{"compound": "KH4WNS4", "space_group": "I-4", "method": "rev-vdW-DF2", "G_VRH [GPa]": 4.40, "aggregate Young's modulus Y (VRH) [GPa]": 11.90, "elastic tensor component C11 [GPa]": 22.71, "elastic tensor component C12 [GPa]": 5.75, "elastic tensor component C13 [GPa]": 9.49}
{"compound": "orthorhombic Ga₄PAsSb₂", "space_group": "Pmm2, orthorhombic", "method": "SevenNet-0+D3(BJ) (machine-learned potential)", "G_VRH [GPa]": 18.43, "aggregate Young's modulus Y (VRH) [GPa]": 49.92, "ν_VRH": 0.354, "empirical Vickers hardness estimate [GPa]": 2.783, "polycrystalline P-wave velocity [km s⁻¹]": 3.932, "polycrystalline shear wave velocity [km s⁻¹]": 1.868}
{"compound": "tetragonal LaHgPO", "space_group": "P4/nmm, tetragonal", "method": "MACE-MPA-0 (machine-learned potential)", "G_VRH [GPa]": 25.88, "aggregate Young's modulus Y (VRH) [GPa]": 69.76, "elastic tensor component C11 [GPa]": 144.5, "elastic tensor component C12 [GPa]": 57.02, "elastic tensor component C13 [GPa]": 52.94, "elastic tensor component C33 [GPa]": 90.95}
{"compound": "ullmannite-type IrBiS", "method": "PBEsol", "G_VRH [GPa]": 78.80, "aggregate Young's modulus Y (VRH) [GPa]": 200.4, "elastic tensor component C11 [GPa]": 278.4, "elastic tensor component C12 [GPa]": 80.41, "elastic tensor component C44 [GPa]": 67.61}